1. MgZn3Se3Te (P3m1, No. 156): GW (G0W0@r²SCAN) theoretical smallest valence-to-conduction band gap at the same k-point 1.868 eV
2. Pb5SnTe6 (P-3m1, No. 164): DD-r²SCANH theoretical smallest valence-to-conduction band gap at the same k-point 1.000 eV